1. the reaction H2* → 2 H* on Si-terminated tetragonal WSi2(112) precovered with 4.8 CH per nm², 1.24 nm² cell: rev-vdW-DF2 (remark: this method missed its lab check on clean surfaces' barriers; the surface itself rearranges; it binds differently on the clean surface) coverage-induced shift of the transition-state energy from its clean-surface value, both relative to the gas phase -0.03 eV
2. amorphous Ga-Zn oxide (Ga:Zn = 1:1), Zn atom (bonded to 4 O; to 5 O without the defect; 3.78 Å from the defect) at interstitial H (charge -1; as H on metal; nearest metals Ga at 1.5 Å, Zn at 2.1 Å, Ga at 2.7 Å, Zn at 2.9 Å and Ga at 3.1 Å): r2SCAN meta-GGA (remark: not checked against measurements; a learned potential made the glass; usually not the lowest form at this charge; without the cell's charged background, about 0.2 eV higher per unit of positive charge; with the core hole its sign may differ) Zn 1s XPS binding energy shift (initial-state approximation) referenced to the mean of all Zn sites in the defect-free film 0.23 eV, Zn 1s BE shift (initial state only, same atom, defective minus pristine) 0.09 eV
3. reaction H2O* + Cl* → HCl* + OH* on the Al/Ru-terminated RuAl(110) surface: r2SCAN+rVV10//rev-vdW-DF2 (remark: the same calculation in rev-vdW-DF2 missed its lab check; the slab's lower magnetic state isn't used) E_act vs. separately adsorbed reactants 0.97 eV
4. In-Zn-O in the amorphous phase (In:Zn at. ratio 1:3), Zn atom (bonded to 4 O; 2.36 Å from the defect) at interstitial H (charge +1; as a hydroxyl; nearest metals Zn at 2.4 Å, Zn at 2.5 Å, In at 2.6 Å, In at 2.9 Å and Zn at 2.9 Å): HSE06 on r2SCAN geometries (remark: such values missed their lab check; a learned potential made the glass; includes a lasting rearrangement of the glass) zinc-67 quadrupolar coupling C_Q 25.8 MHz
5. niobium in Im-3m, no. 229, Ta substitutional (Ta_{Nb}): DFT (PBEsol) (remark: a doubtful electronic state; this method missed its lab check) principal value of the isotropic elastic dipole tensor, P (positive = expansive) 0.2 eV
6. bare TiN(100), surface Ti atom (bonded to 5 N, and to N of the adsorbate; level with the adsorbate-free surface's top heavy atom; one of 2 alike) beside the adsorbed product of the step SiH(NMe2)3 → SiH(NMe2)2* + NMe2*, coverage 0.86 per nm²: PBEsol ΔSCF on r2SCAN+rVV10 geometries (remark: its lab check passed, but had no case like this; the program warned about the relaxation's electronic state; the product may have lower forms) ΔBE(Ti 2p3/2) vs. the substrate peak 0.20 eV
7. 3C-SiC (F-43m) with Pb on 3.12% of the Si sites (1.5×10²¹ cm⁻³), periodic array of neutral dopants, at the undoped r2SCAN lattice, no spin-orbit coupling: r2SCAN meta-GGA (remark: not checked against measurements) CB velocity ratio (doped/undoped, corrected for zone folding, at the EF expected for 1 e⁻ per dopant) 0.98, spectral weight of the unfolded conduction band at the level corresponding to one electron per dopant 93 %, projection of the conduction band onto Pb atoms at the Fermi energy for one electron per dopant atom 2.3 %, replaced-atom character of the undoped conduction band at the energy corresponding to a filling of one electron per dopant 2.3 %
8. interstitial oxygen near the interface between amorphous HfO2 and the underlying amorphous InGa3Zn2O8, site 2.5 Å deep on the a-HfO2 side of interface 1, coordination 2 Hf + 1 O for q = +2, 3 Hf + 1 Zn for q = -2: TASK (remark: one site in one model; a metastable level in HSE06; the defect moves or rebonds away from this site; the same calculation in HSE06 missed its lab check) defect level (0/-1) above EV of a-InGa3Zn2O8 1.82 eV
9. Ru(dmpd)2 adsorbed on Ru(0001) precovered with 5.0 O per nm², 1.59 nm² cell, dmpd: 2,4-dimethylpentadienyl: r2SCAN+rVV10//rev-vdW-DF2 (remark: the same calculation in rev-vdW-DF2 missed its lab check on clean surfaces) ΔE_ads (negative for stable adsorption) -1.74 eV, change in adsorption energy relative to the clean surface (positive = weaker binding) 0.22 eV
10. reaction Hf(cyclo[CCHCHCHCH])Cl3* → HfCl3* + cyclo[CCHCHCHCH]* on Hf/N-terminated HfN(100): optB88-vdW//rev-vdW-DF2 (remark: the same calculation in rev-vdW-DF2 missed its lab check) forward barrier Ea,fwd, referenced to the adsorbed reactant 2.31 eV
11. gaseous GaMeF, name: fluoro(methyl)gallium: binary-encounter-Bethe (BEB) theory on G0W0 levels//ωB97X-D3(BJ) (remark: this method missed its lab check) peak electron-impact total ionization cross section (TICS) 7.51 Å²
12. the gas-phase abstraction NbI5 + SiCl3 → NbI4 + SiCl3I: CCSD(T)//ωB97X-D3(BJ) (remark: the same calculation in ωB97M-V missed its lab check on transition metals' reaction enthalpies) H(products) − H(reactants) at 298 K -174.7 kJ/mol
13. Al/V co-doped orthorhombic Pbcn HfO2 with 6.25% Al and 6.25% V on the cation sites, stress-free, Hf28Al2V2O64 SQS supercell, one configuration: r2SCAN meta-GGA (remark: not checked against measurements) energy relative to the polar orthorhombic Pca2_1 phase -25.9 meV per formula unit
14. bare (10-10) face of GaN, surface Ga atom (bonded to 3 N, and to C of the adsorbate; 0.1 Å above the adsorbate-free surface's top heavy atom) beside intact adsorbed C2H4, surface concentration Γ = 1.01 nm⁻²: r2SCAN on r2SCAN+rVV10 geometries initial-state Bader charge of Ga (no core hole) 1.49 e, final-state partial charge on Ga from Bader analysis, including the charge of the core hole 1.77 e
15. the aqueous conversion of [Ga(C5H10NO2S)(H2O)4]²⁺ (octahedral, singlet, ligand bound by 1 amine N and 1 carboxyl O) to [Ga(C5H10NO2S)(H2O)3]²⁺ (octahedral, singlet, ligand bound by 1 amine N, 1 carboxyl O and 1 thioether S), balanced by liquid water; ligand, in any protonation state: L-methioninate: PBE0-D3(BJ)/SMD//B3LYP-D4 with no outer waters (remark: not checked against measurements) standard Gibbs free energy change at 25 °C -0.4 kJ/mol
16. CH3CH2OH* dissociation into CH3CH2O* + H* on the Ir(111) surface at an acac coverage of 3.1 nm⁻², 1.61 nm² cell, acac: acetylacetonate: harmonic transition-state theory on RPBE//rev-vdW-DF2 (remark: the layer has a lower arrangement that the search missed; the layer rearranges into a lower form than its reference; the search may have missed a lower arrangement of the layer; any barrier to entering the layer is left out) log10 of the reactive uptake coefficient at 300 °C, excluding site blocking by the layer -21.0